| formula | system | functional | remark | energy (enthalpy) relative to AbBcA BaCcB stacking [meV per unit cell] | interlayer distance between facing atomic planes [Å] |
|---|---|---|---|---|---|
| bilayer of α-In2Se3 (fourfold side up) on α-In2Se3 (fourfold side down) in AbBcA AcBbA stacking | at 4 GPa vertical pressure, sites listed from the bottom up, capitals for anions | DFT-LDA | not checked against measurements; a layer's own planes slip at some shifts, so it may keep its form only by symmetry | 394.35 | 3.255 |